Calculated properties

Calculations on aqueous [Co(C6H5O3)(H2O)4]⁺ (octahedral, quartet, ligand bound by 1 carbonyl O and 1 phenolic O; ligand, in any protonation state: maltolate) with B3LYP-D4/C-PCM with no outer waters yield a max. harmonic vib. freq. of 3830 cm-1.
Calculations on [MoO₂(C₃H₄O₃)(OH)(H₂O)]⁻(aq) (distorted octahedral, singlet, ligand bound by 1 alcohol O and 1 carboxyl O; ligand, in any protonation state: L-lactate) with B3LYP-D4/C-PCM with no outer waters yield a max. harmonic vib. freq. of 3841 cm-1.